| Crystal | Space group | Theory | Result |
|---|---|---|---|
| Th2CI2 | P-3m1 | r²SCAN+rVV10 | calculated density 8.28 g/cm^3; cohesive energy of the solid 5.76 eV per atom; total density of states (TDOS) at EF 0.168 per eV per atom |
| Ta₂EuO₆ | Pnma | r²SCAN+U, with Eu²⁺ and U = 5 eV | lowest empty 4f level in r2SCAN+U 13.6 eV; energy position of the topmost occupied 4f state from r²SCAN+U 2.8 eV |
| MnPbCs₄S₄ | I222 | DFT-PBE | volume 37.3 Å³ per atom |
| Hf2Mo2I5Cl9 | P1 | r²SCAN+U | calculated density 3.89 g/cm^3 |